Calculated properties

We ran r2SCAN+SOC on Y₃(BO₃)S₃ (P-1, #2) and found that its r²SCAN bandgap including SOC is 1.94 eV. We ran r²SCAN on Ni₄Pt₃Zn (C2, #5) and found that its plasma frequency ω_p is 4.29 eV, its r.m.s. Fermi speed is 2.98 ×10⁵ m/s, its λ × ρ_0 is 11.6 ×10⁻¹⁶ Ω m², its lowest plasma frequency ω_p is 3.86 eV, its largest principal value of ω_p is 4.51 eV and its resistivity × MFP along the best axis is 10.0 ×10⁻¹⁶ Ω m².